The (11-20) surface of Ca4PtO6 (R-3c) was studied in r²SCAN, where its surface energy σ equals 1.0 J/m².
Within r²SCAN, the (111) face of Ti-Fe-Co compound TiFeCo$_{2}$ (P4/mmm, No. 123) is found to have a surface energy σ of 2.3 J/m².
The (111) face of Zr-Fe-Ni compound Zr$_{2}$Fe$_{3}$Ni (Pmma, No. 51) was studied in r²SCAN, where its surface energy σ equals 2.3 J/m².
The (11-24) face of holmium scandium boride HoScB$_{4}$ (P6/mmm, No. 191) was studied in r²SCAN, where its surface energy σ equals 2.4 J/m².
CaBiAlTiO$_{6}$ (0001) (R3, No. 146) was studied in r²SCAN, where its surface energy σ equals 1.2 J/m².
LiTiSiO$_{4}$ (010) (Pnma, No. 62) was studied in r²SCAN, where its surface energy σ equals 1.0 J/m².
Within r²SCAN, the (110) face of zinc tin oxide Zn$_{6}$SnO$_{8}$ (Fm-3m, No. 225) is found to have a surface energy σ of 0.7 J/m².
Cu$_{2}$SiO$_{3}$ (100) (P2$_{1}$2$_{1}$2$_{1}$, No. 19) was studied in r²SCAN, where its surface energy σ equals 0.7 J/m².
Within r²SCAN, Ti$_{3}$BO (130) (Cmcm, No. 63) is found to have a surface energy σ of 2.0 J/m².
NaGeP (10-10) (P6$_{3}$mc, No. 186) was studied in r2SCAN+rVV10, where its surface energy σ equals 0.8 J/m².
K$_{2}$Sc$_{6}$Se$_{6}$S$_{3}$ (0001) (P6$_{3}$/mcm, No. 193) was studied in r²SCAN, where its surface energy σ equals 0.3 J/m².
Within r²SCAN, the (11-20) surface of Sc6Cu6Be14Zn3 (R-3m) is found to have a surface energy σ of 1.9 J/m².
Within r²SCAN, CuAl$_{3}$PN$_{5}$ (041) (C222$_{1}$, No. 20) (remark: may be polar) is found to have a surface energy σ of 2.5 J/m².
Within r²SCAN, the (001) face of V-Ru-Au compound V$_{9}$Ru$_{3}$Au$_{4}$ (P4mm, No. 99) is found to have a surface energy σ of 1.2 J/m².
The (2-1-13) face of aluminum vanadium oxide Al$_{3}$VO$_{6}$ (R3, No. 146) was studied in r2SCAN+U, where its surface energy σ equals 1.9 J/m².
NiAl$_{2}$GeO$_{6}$ (120) (Pna2$_{1}$, No. 33) was studied in r2SCAN+U, where its surface energy σ equals 1.6 J/m².
The (111) face of copper beryllium selenide CuBe$_{11}$Se$_{12}$ (Fdd2, No. 43) was studied in r²SCAN, where its surface energy σ equals 0.1 J/m².
The (001) face of Sc-Ti-W compound ScTiW$_{2}$ (P4/nmm, No. 129) was studied in r²SCAN, where its surface energy σ equals 1.1 J/m².
Within r²SCAN, the (323) face of Hf-Mn-Os compound Hf$_{6}$MnOs$_{5}$ (Immm, No. 71) (spin-unpolarized) is found to have a surface energy σ of 3.1 J/m².
Within r²SCAN, Ti$_{4}$N$_{5}$H (001) (I4, No. 79) is found to have a surface energy σ of 1.4 J/m².
Within r²SCAN, the (10-10) face of lanthanum molybdenum antimonide La$_{6}$MoSb$_{2}$ (P-62m, No. 189) is found to have a surface energy σ of 0.7 J/m².
Within r2SCAN+rVV10, Be$_{4}$As$_{2}$O (10-10) (R-3, No. 148) is found to have a surface energy σ of 0.6 J/m².
Within GGA-PBEsol, PbLa$_{2}$Sb$_{2}$Te$_{2}$Se (001) (P4/nmm, No. 129) is found to have a surface energy σ of 0.2 J/m².
Within r2SCAN+rVV10, Ir$_{4}$Si$_{3}$As$_{2}$Te$_{3}$ (100) (Pc, No. 7) (remark: may be polar) is found to have a surface energy σ of 1.5 J/m².